MgNiO3 in Pnma, (100) surface, 7.7 Å film; r2SCAN+rVV10; conduction band minimum below the vacuum level 6.36 eV
SnWMoS6, free-standing 2D crystal; vdW-DF2; conduction band minimum below the vacuum level 5.75 eV
15R-ZnS, (11-20) surface plane, d_slab = 3.8 Å; DFT-PBEsol; conduction band minimum below the vacuum level 3.16 eV; vs observed: ZnS (phase not stated): electron affinity = 4 eV
PuCl3 in No. 176, (0001) surface plane, d_slab = 4.2 Å; LDA+U+SOC; conduction band minimum below the vacuum level 4.04 eV
Mg2ZnTe3 in No. 9, (010) surface plane, d_slab = 20.1 Å; HSEsol; conduction band minimum below the vacuum level 3.33 eV
InAl3Sb4 in No. 160, (11-20) surface plane, d_slab = 4.4 Å; DFT (LDA); conduction band minimum below the vacuum level 3.69 eV
Sc2Te3 in No. 148, (11-20) surface plane, d_slab = 3.5 Å; EV93; conduction band minimum below the vacuum level 3.77 eV
K2NaBi in No. 194, (10-10) surface plane, d_slab = 4.9 Å; MS0; conduction band minimum below the vacuum level 1.59 eV